Calculated properties

formula; symmetry; method; remark; result
MnMg3O4; I4/mmm; PBEsol; not the ground state; "elastic tensor component C13 104.3 GPa; elastic tensor component C33 260.1 GPa; elastic tensor component C44 116.9 GPa; largest single-site spin moment (m_max) 4.186 μB; Voigt-Reuss-Hill Poisson ratio ν_VRH 0.227; polycrystalline P-wave velocity 8.310 km/s"
GaRb4I5; I4; PBEsol; -; "elastic tensor component C13 3.34 GPa; elastic tensor component C33 25.03 GPa; elastic tensor component C44 2.66 GPa; Voigt-Reuss-Hill Poisson ratio ν_VRH 0.299; polycrystalline P-wave velocity 2.219 km/s; S-wave velocity of the polycrystalline material 1.188 km/s"
PdCa2H4; I4/mmm; PBEsol; -; "elastic tensor component C13 29.84 GPa; elastic tensor component C33 104.0 GPa; elastic tensor component C44 27.98 GPa; Voigt-Reuss-Hill Poisson ratio ν_VRH 0.242; polycrystalline P-wave velocity 5.062 km/s; S-wave velocity of the polycrystalline material 2.955 km/s"
MoY3O6; R-3; PBEsol; -; "elastic tensor component C13 136.0 GPa; elastic tensor component C33 176.4 GPa; elastic tensor component C44 53.69 GPa; largest single-site spin moment (m_max) 1.861 μB; Voigt-Reuss-Hill Poisson ratio ν_VRH 0.353"